compound; system; method; solute-to-nearest-Mo distance for the F solute [Å]; Bader charge of the fluorine solute [e]; Voronoi cell volume of the F solute [Å3]
F at the bcc Mo Σ5 (310)[001] symmetric tilt GB; lowest-energy site, one solute atom per 0.78 nm²; r²SCAN; 2.14; -0.82; 12.5